Calculated properties

Y₃Co₂Pb₃ in #12 (keeping the Y₃Co₂Sn₃ lattice) was studied in r²SCAN, where its average distance from each atom to its closest neighbor equals 2.748 Å and its d_avg (Pb site to first-shell neighbours) equals 3.140 Å.

Within HSE, P2-NaCoO₂ ([11̄00]–[0001] shear strain: +4.5%) is found to have an average distance from each atom to its closest neighbor of 2.005 Å, a shortest bond length from Co to its first coordination sphere of 1.917 Å and a longest Co–neighbour distance in the first coordination sphere of 1.932 Å.

CoNiCl₆ in #162 (uniaxially strained by +3% along [0001], zero transverse strain) was studied in rev-vdW-DF2, where its average distance from each atom to its closest neighbor equals 2.252 Å, its shortest bond length from Co to its first coordination sphere equals 2.244 Å and its longest Co–neighbour distance in the first coordination sphere equals 2.244 Å.

Ir7Pd2 in P-62m (on the lattice of Ni7Pd2) was studied in GGA-PBEsol, where its average distance from each atom to its closest neighbor equals 2.447 Å and its d_avg (Ir site to first-shell neighbours) equals 2.558 Å.

ilmenite-type MgGeO₃ (uniaxially strained by +1% along [0001], zero transverse strain) was studied in HSE, where its average distance from each atom to its closest neighbor equals 1.895 Å, its shortest bond length from Ge to its first coordination sphere equals 1.862 Å and its longest Ge–neighbour distance in the first coordination sphere equals 1.946 Å.

Within r²SCAN, Hf₄Nb₄Mo in #139 (keeping the Ta₄Nb₄Mo lattice) is found to have an average distance from each atom to its closest neighbor of 2.748 Å and a mean bond length between the Hf site and its 14 nearest neighbours of 3.052 Å.

hexagonal TaSi₂ (+1.5% biaxial strain in (0001), no Poisson relaxation) was studied in r²SCAN, where its average distance from each atom to its closest neighbor equals 2.577 Å, its shortest bond length from Ta to its first coordination sphere equals 2.617 Å and its longest Ta–neighbour distance in the first coordination sphere equals 2.877 Å.

Ag₄In₃Sn₃ in #13 (keeping the Ni₄In₃Sn₃ lattice) was studied in r²SCAN, where its average distance from each atom to its closest neighbor equals 2.597 Å and its mean bond length between the Ag site and its 11 nearest neighbours equals 2.825 Å.

Within r²SCAN, Ni₂Pd₄Ge₃ in #38 (+2% biaxial strain in (001), no Poisson relaxation) is found to have an average distance from each atom to its closest neighbor of 2.481 Å, a shortest bond length from Ni to its first coordination sphere of 2.562 Å and a longest Ni–neighbour distance in the first coordination sphere of 3.234 Å.

Within GGA-PBEsol, LaInTeSe in #160 (keeping the SmInTeSe lattice) is found to have an average distance from each atom to its closest neighbor of 3.049 Å and a mean bond length between the La site and its 6 nearest neighbours of 3.047 Å.

W₆Os₇ in #166 (keeping the W₆Fe₇ lattice) was studied in GGA-PBEsol, where its average distance from each atom to its closest neighbor equals 2.427 Å and its d_avg (Os site to first-shell neighbours) equals 2.549 Å.

Within r²SCAN, Zr₃O in #182 (+1% biaxial strain in (0001), no Poisson relaxation) is found to have an average distance from each atom to its closest neighbor of 2.287 Å, a shortest bond length from O to its first coordination sphere of 2.287 Å and a longest O–neighbour distance in the first coordination sphere of 2.287 Å.

Zr₂OsCo in #166 (+3% biaxial strain in (110), no Poisson relaxation) was studied in GGA-PBEsol (remark: not the ground state), where its average distance from each atom to its closest neighbor equals 2.798 Å, its shortest bond length from Os to its first coordination sphere equals 2.807 Å and its longest Os–neighbour distance in the first coordination sphere equals 2.858 Å.

Within r²SCAN, ZrTa₃C₄ in #221 (keeping the Ta₃MoC₄ lattice) is found to have an average distance from each atom to its closest neighbor of 2.222 Å and a mean bond length between the Zr site and its 6 nearest neighbours of 2.222 Å.

Within r²SCAN+rVV10, TiSnPtTe₆ in #8 (-3.6% biaxial strain in (010), no Poisson relaxation) is found to have an average distance from each atom to its closest neighbor of 2.731 Å, a shortest bond length from Sn to its first coordination sphere of 2.854 Å and a longest Sn–neighbour distance in the first coordination sphere of 2.911 Å.

Within r²SCAN+D3(BJ), W₄S₄Te₃Se in #8 (uniaxially strained by -2.4% along [010], zero transverse strain) is found to have an average distance from each atom to its closest neighbor of 2.510 Å, a shortest bond length from W to its first coordination sphere of 2.421 Å and a longest W–neighbour distance in the first coordination sphere of 2.699 Å.